{"formula": "titanium niobium oxide TiNb3O6", "sg": "R-3", "xc": "r2SCAN", "formation energy per atom [eV atom⁻¹]": -2.79}
{"formula": "actinium phosphide (AcP)", "sg": "Fm-3m", "xc": "r2SCAN", "shear elastic modulus [GPa]": 44, "E-modulus [GPa]": 110}
{"formula": "Mg2AlTaO6", "sg": "R3", "case": "temperature: 300", "xc": "Boltzmann equation in the hybrid HSE06", "directionally averaged HSE06 κ_L at room temperature [W m-1 K-1]": 8.6, "min. principal κ_L (300 K, BTE, HSE06) [W m-1 K-1]": 8.53, "lattice thermal conductivity anisotropy ratio κ_max/κ_min at room temperature (BTE, HSE06)": 1.02, "mean ratio of phonon linewidth to phonon frequency at room temperature from the Boltzmann equation with HSE06 force constants [%]": 1.49, "κ_C/(κ_P + κ_C) at room temperature (phonon BTE, HSE06) [%]": 4.42}
{"formula": "V2Mn3Fe4Si3", "sg": "Imm2", "xc": "r2SCAN", "B_0 [GPa]": 252}
{"formula": "SbN", "sg": "Pnma", "xc": "r2SCAN+D4", "net magnetization [μ_B/atom]": 0.00}
{"formula": "Hf8C2O", "sg": "C2/m", "xc": "anisotropic Eliashberg theory in r2SCAN", "superconducting transition temperature from anisotropic Eliashberg theory with the r2SCAN functional [K]": 0.0}
{"formula": "intermetallic Ag3Au2In", "sg": "R32", "xc": "r2SCAN", "net magnetization [μ_B/atom]": 0.00}
{"formula": "cesium aluminate (CsAlO2)", "sg": "I4/mmm", "case": "(110) face", "xc": "r2SCAN", "remark": "may be polar", "surface energy γ [J m-2]": 1.58}
{"formula": "rhodium zinc silicide Rh3Zn2Si", "sg": "P-3m1", "xc": "r2SCAN", "theoretical density [g/cc]": 10.01, "ΔE vs. competing phases [meV/atom]": -14, "energy of cohesion [eV atom⁻¹]": 4.68, "DOS at the Fermi level [per eV per atom]": 0.21}
{"formula": "tin sulfide Sn3S4", "sg": "C2/m", "xc": "AMSET without the carriers' screening of phonons (r2SCAN's bands fitted to HSE06's, with spin-orbit coupling)", "relative contribution of polar optical phonons to hole scattering in the pure crystal at room temperature [%]": 98, "AMSET p-type PF_best/PF_worst at room temperature and the optimal doping for the best axis": 5.1, "doping-optimised p-type AMSET power factor along the most favourable axis at room temperature [μW/(cm K²)]": 7.5, "electrical conductivity σ computed with AMSET for 10¹⁹ cm⁻³ hole doping at room temperature [S/cm]": 89, "hole drift mobility μ computed using AMSET at a carrier density of 10¹⁹ cm⁻³ and 300 K [cm²/(V s)]": 56}
{"formula": "barium molybdenum oxide Ba2MoO5", "sg": "I4cm", "xc": "r2SCAN", "r2SCAN-calculated ε_inf": 3.75}
{"formula": "Au10Ga2Al33N35", "sg": "P3m1", "xc": "r2SCAN, for the best-conducting or the mean polarisation", "lowest plasmon resonance energy (max-conductivity or avg. polarization) [eV]": 1.60}
{"formula": "In2Se3", "sg": "Cc", "case": "temperature: 600, bands: hse06, carriers: electrons, doping: 19", "xc": "r2SCAN's bands fitted to HSE06's (with spin-orbit coupling)", "E_g of the adopted band structure in HSE06 with spin-orbit interaction [eV]": 1.36}
{"formula": "cobalt rhodium oxide Co4Rh2O9", "sg": "P-3c1", "case": "(10-14) face, no spin", "xc": "r2SCAN", "surface energy γ [J m-2]": 2.28}
{"formula": "WMo2Tc3Al", "sg": "P42/mmc", "xc": "r2SCAN", "formation energy per atom [eV atom⁻¹]": -0.09}
{"formula": "Sb4SeS5", "sg": "Pmn21", "xc": "r2SCAN+rVV10", "net magnetization [μ_B/atom]": 0.00}
{"formula": "potassium copper selenide K2Cu3Se3", "sg": "C2/m", "case": "(20-1) face", "xc": "r2SCAN+rVV10", "electron work function [eV]": 4.24}
{"formula": "Cd3O2Se", "sg": "Cmcm", "xc": "r2SCAN+rVV10", "atomic volume [Å^3/atom]": 17.3}
{"formula": "barium zirconium tungsten oxide Ba2ZrWO6", "sg": "Fm-3m", "xc": "r2SCAN, for the best-conducting or the mean polarisation", "lowest plasmon resonance energy (max-conductivity or avg. polarization) [eV]": 0.83}
{"formula": "MgZr(BO3)2", "sg": "R-3", "case": "temperature: 300", "xc": "r2SCAN", "phonon thermal conductivity along the c axis at room temperature from r2SCAN Boltzmann transport calculations [W m-1 K-1]": 7.73}
{"formula": "InSn4Sb7", "sg": "P-3m1", "xc": "r2SCAN+rVV10, for the best-conducting or the mean polarisation", "lowest plasmon resonance energy (max-conductivity or avg. polarization) [eV]": 14.61}
{"formula": "Ca2W3O8", "sg": "Cm", "xc": "r2SCAN+U", "lattice thermal conductivity along the a axis at room temperature from the Boltzmann transport equation with r2SCAN+U [W m-1 K-1]": 7.34, "b-axis lattice thermal conductivity κ_l at room temperature from Boltzmann transport theory at the r²SCAN+U level [W m-1 K-1]": 11.14, "c-axis lattice thermal conductivity at room temperature from the Boltzmann transport equation with r2SCAN+U [W m-1 K-1]": 13.36, "phonon thermal conductivity κ_ph in the direction where it is highest, from the Boltzmann equation with r2SCAN+U at room temperature [W m-1 K-1]": 13.50, "Λ_50 (r2SCAN+U phonon BTE, 300 K) [nm]": 70.2, "average lattice thermal conductivity of the isotopically pure crystal at room temperature (BTE, r2SCAN+U) [W m-1 K-1]": 10.69}
{"formula": "AgAuHg", "sg": "Ama2", "xc": "r2SCAN+rVV10", "B_0 [GPa]": 110}
{"formula": "silver zinc gold iodide AgZnAuI4", "sg": "I-4", "case": "(102) face", "xc": "r2SCAN", "surface energy γ [J m-2]": 0.07}
{"formula": "bismuth rhodium sulfide BiRh3S6", "sg": "P-31c", "xc": "HSE06", "calculated direct band gap [eV]": 1.37}
{"formula": "krutaite (copper diselenide)", "xc": "r2SCAN", "B_0 [GPa]": 72}
{"formula": "intermetallic HfTa6Mo5", "sg": "P4/mmm", "xc": "PBEsol", "theoretical density [g/cc]": 14.34, "DOS at the Fermi level [per eV per atom]": 0.85}
{"formula": "osmium boride Os2B", "sg": "P63/mmc", "xc": "r2SCAN", "phonon-limited resistivity along the most conductive direction at room temperature [micro-ohm cm]": 7.72, "ρ_max/ρ_min over crystal directions": 1.20, "ρ_ph(77 K) from Ziman's formula with r2SCAN [micro-ohm cm]": 1.02, "temperature coefficient of resistivity (TCR) due to electron-phonon scattering at room temperature, calculated with r2SCAN [% per K]": 0.403, "r2SCAN Drude scattering time τ at room temperature [fs]": 16.2, "unscreened plasma frequency ω_p from the r²SCAN functional [eV]": 5.89}
{"formula": "silver tantalum telluride Ag3TaTe4", "sg": "P-43m", "xc": "HSE06", "calculated direct band gap [eV]": 2.28}
{"formula": "tungsten sulfoselenide (WSeS)", "sg": "P-3m1", "case": "temperature: 300", "xc": "r2SCAN+D4", "κ_lat along the highest-conductivity axis (T = 300 K, r2SCAN+rVV10) [W m-1 K-1]": 109.4, "isotope-pure κ_ph at room temperature, averaged over directions (BTE, r2SCAN) [W m-1 K-1]": 90.71, "four-phonon contribution to the total scattering rate of heat-carrying phonons at room temperature (BTE, r2SCAN) [%]": 4.0, "κ-weighted median phonon MFP (r2SCAN, BTE, 300 K) [nm]": 305.5, "a-axis lattice thermal conductivity at room temperature (r2SCAN, phonon BTE) [W m-1 K-1]": 109.41, "κ_ph(300 K) parallel to b from the Peierls–Boltzmann equation at the r²SCAN level [W m-1 K-1]": 109.41}
{"formula": "Be7SiN6", "sg": "Pmm2", "xc": "r2SCAN", "calculated direct band gap [eV]": 3.75}
{"formula": "potassium hexafluoroosmate(V) (KOsF6)", "sg": "R-3", "xc": "PBE0", "calculated band gap [eV]": 4.64}